PBE0 run on BaBe2ZnB2O6F2 (P-3), pressurized to 8 GPa finished: calculated smallest valence-to-conduction band gap at the same k-point = 8.736 eV